[r2SCAN-D4//ωB97X-D3(BJ)] gas-phase dissociation iPr-amd → (CH3)2CHNCNCH(CH3)2 + CH3, parent molecule: the neutral radical of the N,N'-diisopropylacetamidinato ligand (remark: not checked against measurements): bond dissociation energy at 0 K = 0.96 eV
[harmonic transition-state theory on RPBE//rev-vdW-DF2] the reaction SiBrCl3* → SiCl3* + Br* on Si-terminated TiSi(210) (axes b < c < a): log10 of the backward rate constant in s⁻¹ (300 °C, per site at unit coverages) = -2.7, log10 of the reaction probability per collision from the gas (300 °C) = -9.9